DFT results

| Compound | Space group | System | Functional | Volume [Å³/atom] |
|---|---|---|---|---|
| cubic BaZrIrAl | F-43m | - | LDA | 20 |
| tetragonal Sc2In3Ga2N7 | I4mm | - | r2SCAN | 12 |
| rhombohedral LiScSn2O6 | R3 | - | r2SCAN | 12 |
| orthorhombic ScRh4In3 | Pmmm | +1.5% [010] uniaxial strain | CHGNet 0.3.0 (machine-learned potential) | 17 |